Calculated properties

formula & system & functional & remark & activation energy (Ea) relative to the adsorbed reactant state [eV] \\
\hline
the reaction ring-C6* → chain-C6* on Si-terminated C54-TiSi2(111) & chain-C6: a chain of bare carbon atoms, ring-C6: a ring of bare carbon atoms & rev-vdW-DF2 & this method missed its lab check; the surface itself rearranges & 1.08 \\